{"formula": "amorphous Hf0.7Ga0.3O1.13N0.48 on GaN", "xc": "r2SCAN with hybrid band edges", "remark": "a learned potential made the glass", "valence band offset (barrier for holes from GaN into Hf0.7Ga0.3O1.13N0.48) [eV]": 0.161}
{"formula": "W3Zr gate on a-Al2O3", "xc": "r2SCAN with HSE06 band edges", "remark": "a learned potential made the glass; doubtful", "ΦBp [eV]": 4.494}
{"formula": "WZn gate on a-ZrO2", "xc": "r2SCAN with HSE06 band edges", "remark": "a learned potential made the glass; doubtful", "ΦBp [eV]": 3.967}
{"formula": "amorphous Ca0.8Si0.2O1.03N0.11 on 4H-SiC", "xc": "r2SCAN with hybrid band edges", "remark": "a learned potential made the glass", "valence band offset (barrier for holes from 4H-SiC into Ca0.8Si0.2O1.03N0.11) [eV]": 0.895}